Calculated properties

TiN(111), with a full layer of O in the places of the next N, and H on one O in three, reaction O-H* + MoOF4 → O-MoOF3* + HF, 0.93 nm² cell
functional: RPBE//r2SCAN+rVV10
remark: not checked against measurements
energy of the adsorbed products relative to the separated reactants: 0.08 eV
ΔE_rxn (separated reactants → separated products): 0.08 eV
reaction energy for desorption of the gaseous product: 0.00 eV

amorphous SiO2 with 4.1 OH per nm², N atom (in a molecule with no bond to the surface; bonded to 3 H; accepting an H bond from O, donating an H bond to O) of intact adsorbed NH3, coverage 0.69 per nm²
functional: r2SCAN ΔSCF on r2SCAN+rVV10 geometries
remark: its lab check passed, but had no case like this; one small patch, and a learned potential made the glass; the surface is metastable, as it has a lower form
N 1s XPS binding energy referred to the vacuum level of the surface before adsorption and calibrated to a single measured peak: 405.66 eV

scandium aluminum nitride ScAl₇N₈ (space group Cm, monoclinic), substitutional molybdenum impurity at the scandium site (Mo_{Sc}), ordered alloy, chemical potentials referenced to the elemental phases
functional: HSE06
remark: a hybrid suits this metal reservoir poorly; not checked against measurements
E_f(q = -1, EF = E_VBM): 9.87 eV
E_f(q = -2, EF = E_VBM): 15.03 eV

hydroxylated m-HfO₂(1̄11) slab with 2.3 singly coordinated and 2.3 bridge-bonded OH groups per nm² of surface, intact adsorbed RuO4, coverage 0.76 × 10¹⁴ cm⁻²
functional: r2SCAN on r2SCAN+rVV10 geometries
adsorbate-induced vacuum level shift relative to the adsorbate-free surface: 0.22 eV

an O vacancy holding two H in amorphous In-Ga-Zn oxide (In:Ga:Zn = 1:3:2)
functional: DD-PBE0
remark: a learned potential made the glass; not checked against measurements
standard deviation of the ε(+2/0) transition level across defect sites: 0.24 eV
transition energy E(+2/0), standard deviation over sites, after any downhill jump in each charge state: 0.34 eV

amorphous In-Zn-O with In:Zn = 1:5, O atom (bonded to 1 In and 3 Zn at 1.97 to 2.17 Å), undefected host, quenched structure no. 2
functional: LAK on r2SCAN geometries
remark: such values missed their lab check; a learned potential made the glass; the sign means little, as η is near 1
¹⁷O QCC (C_Q): -3.58 MHz

dissociative attachment of a free electron to HfF₂Cl (gas phase, products HfFCl⁻ and F)
functional: ωB97M-V//ωB97X-D3(BJ)
remark: not checked against measurements
Eth (thermochemical, 0 K): 5.57 eV

Si2N2O (space group Cmc21), Zn on Si's site, charge 0, spin 1, about C1 symmetry, nucleus: Si with 1 O at 1.61 Å and 3 N at 1.71 to 1.74 Å, 1.74 Å from the atom with the most spin
functional: r2SCAN on HSE06 geometries
remark: the isotropic part lacks core polarization
isotropic part of the ²⁹Si hyperfine tensor: 14.2 MHz
anisotropic ²⁹Si hyperfine constant b (A∥ = a + 2b): 0.17 MHz

amorphous InGaZnO₄ (a-InGaZnO₄), O atom (bonded to 1 In and 2 Ga; 2.81 Å from the defect) at an O vacancy holding one H (charge -1; as H on metal; the missing O was bonded to 2 In and 1 Ga; nearest metals In at 1.9 Å, In at 2.5 Å, Ga at 3.1 Å, Ga at 3.7 Å and Ga at 3.8 Å)
functional: HSE06 on r2SCAN geometries
remark: such values missed their lab check; a learned potential made the glass; it may ionize in a larger cell; metals trap two of the electrons, and in HSE06 such forms are almost never as stable as charge +1; the sign means little, as η is near 1
¹⁷O QCC (C_Q): 3.66 MHz

gallium monophosphide, interstitial phosphorus (Pᵢ), charge 0, spin 1/2, about Cs symmetry, nucleus: P with 1 P at 2.10 Å and 3 Ga at 2.31 to 2.41 Å, 2.1 Å from the atom with the most spin
functional: r2SCAN on HSE06 geometries
remark: the isotropic part lacks core polarization
isotropic ³¹P hyperfine coupling constant: 33.5 MHz
³¹P anisotropic hyperfine coupling constant b (A∥ = a + 2b): 51.5 MHz

amorphous phase of In-Ga-Zn-O with 1:3:6 cation stoichiometry, O atom (bonded to 1 In, 1 Ga and 1 Zn; to 1 In, 1 Ga and 2 Zn without the defect; 2.65 Å from the defect) at interstitial H (charge -1; as H on metal; nearest metals Zn at 1.7 Å, Zn at 1.7 Å, Zn at 2.9 Å, Ga at 3.0 Å and Zn at 3.3 Å)
functional: LAK on r2SCAN geometries
remark: such values missed their lab check; a learned potential made the glass; usually not the lowest form at this charge; includes a lasting rearrangement of the glass
¹⁷O QCC (C_Q): 4.27 MHz

the intermediate in the aqueous oxidation of the Si-Ge bond of SiH2F-GeH3 (a cluster model of SiGe) by H2O2, 3 further explicit waters, etchant at 1 mol/L, multistep oxidation; at this point: adduct
functional: ωB97M-V/SMD//B3LYP-D4
Wiberg bond index of the Si–Ge bond to the leaving group: 0.91
central Si atomic charge (IAO): 0.96 e
leaving Ge atom charge (IAO): 0.14 e
Wiberg bond order of the new Si–O bond: 0.41

a free-standing (001) film of 6 cation layers cut from antipolar orthorhombic (Pbca) ZrO2, indexed on a 10.1 × 5.3 × 5.1 Å cell, with 5 H2O taken up on each face per 53 Å² cell
functional: r2SCAN+rVV10
remark: not checked against measurements; some molecules are loosely bound and turn easily; sensitive to the arrangement of H
average bond length of 2-fold coordinated O at the surface with the lower vacuum level: 2.02 Å
average Bader charge of O bonded to 2 cations at the surface with the lower vacuum level: -1.29 e
average bond length of 3-fold coordinated O at the surface with the lower vacuum level: 2.12 Å
average Bader charge of O bonded to 3 cations at the surface with the lower vacuum level: -1.33 e
average bond length d of OH with 1 cation neighbor on the lower-vacuum-level side: 2.16 Å
average Bader charge q(OH) at sites with 1 nearest-neighbour cation on the face of lower vacuum level: -0.70 e

the reaction Si(CH3)(N(C(CH3)(NCH(CH3)2))(CH(CH3)2))* → SiN(C(CH3)(NCH(CH3)2))(CH(CH3)2)* + CH3* on Cu(111)
functional: optB88-vdW//rev-vdW-DF2
remark: not checked against measurements
ΔE_rxn (species adsorbed separately): 0.77 eV

V(NEtMe)4 adsorbed on hydroxylated α-Al2O3(0001), with 15.3 bridging OH per nm², molecular adsorbate, areal density 0.73 nm⁻²
functional: r2SCAN+rVV10
remark: not checked against measurements
adsorption energy, defined as E(adsorbate/surface) − E(surface) − E(free adsorbate): -0.98 eV

a-Ta₂O₅ slab with 4.7 surface OH per nm², reaction O-H* + HfI4 → O-HfI3* + HI, in-plane cell area 1.27 nm², pressure of the gas 10 Pa
functional: transition-state theory on r2SCAN+rVV10
remark: this method missed its lab check on sticking probabilities; one patch of a glass that a learned potential made; the slab has a lower form
lg(k_rev/s⁻¹), T = 250 °C: 6.0
log10 of the reaction probability at 250 °C: 0.0

cleavage of bromine from surface-bound TaBr₄, with TaBr₃ and Br both staying adsorbed, on TaSi₂(101̄2) terminated by silicon
functional: rev-vdW-DF2
remark: this method puts whole depositions too far uphill; the surface itself rearranges
ΔE_rxn (species adsorbed separately): -0.55 eV

gaseous SnMe3(OH)
functional: PBE0-D3(BJ)
magnitude of the dipole moment: 2.14 D
highest occupied molecular orbital (HOMO) energy: -7.49 eV
theoretical energy difference between the LUMO and the HOMO: 6.99 eV
zero-point vibrational energy (ZPVE): 316.7 kJ/mol
S° at T = 298 K: 418 J/(mol K)
harmonic frequency of the mode with the highest IR intensity: 782 1/cm

pristine Ru(0001), (diethylamino)trimethylsilane adsorbed, 1.01 nm² of surface per supercell
functional: transition-state theory on optB88-vdW//r2SCAN+rVV10
remark: not checked against measurements
Arrhenius activation energy of molecular desorption at 250 °C: 1.05 eV
log10(k_des/s⁻¹) for molecular desorption at 150 °C: 6.5
log10(k_des/s⁻¹) for molecular desorption at 250 °C: 8.9
log10(k_des/s⁻¹) for molecular desorption at 350 °C: 10.5
log10(k_des/s⁻¹) for molecular desorption at 450 °C: 11.6

gas-phase reaction Mo2O4F4 → 2 MoO2F2
functional: RPBE//PBE0-D3(BJ)
remark: not checked against measurements
reaction enthalpy for dissociation at 298 K: -2.6 kJ/mol

N_O in amorphous In-Ga-Zn-O (In:Ga:Zn = 2:1:3), O site, originally CN = 3 with r(O–Zn) = 1.88, 1.92 Å and r(O–In) = 2.04 Å
functional: HISS
remark: a learned potential made the glass; not checked against measurements, and a related check on crystals missed; a single hole may be bound too weakly; one site in one model; includes a lasting rearrangement of the glass
defect correlation energy U_eff: -0.02 eV

aqueous [Cu(C2F3O2)(H2O)3], tetrahedral, singlet, ligand bound by 1 carboxyl O; ligand, in any protonation state: trifluoroacetate
functional: B3LYP-D4/C-PCM with 12 explicit outer waters
dav(Cu–O_carboxyl): 2.032 Å
average Cu–Ow bond distance: 2.191 Å
hydrogen-bond number NHB (donor: solute, acceptor: outer waters): 4
number of hydrogen bonds donated to the solute by outer-shell water molecules: 5

the coincidence interface of Cu(111) with N-terminated WC-type TaN(0001), matched at 4:3 surface cells, rotated by 30°, TaN strained by -0.6% and -0.6%
functional: r2SCAN+rVV10
remark: not checked against measurements; an idealized interface
Wcl inside Cu (interfacial Cu layer stays attached): 3.93 J m⁻²

regular O atom near the a-Al₂O₃/a-InGa₃Zn₂O₈ interface, 1.9 Å into the amorphous Al2O3 from interface 2, total charge +1, reaction: O-H → H on another O, sought towards the channel's middle
functional: HSE06
remark: one path at one site in one model; not checked against measurements
forward activation energy: 0.54 eV
reverse reaction barrier: 0.24 eV
reaction energy (negative = exothermic): 0.30 eV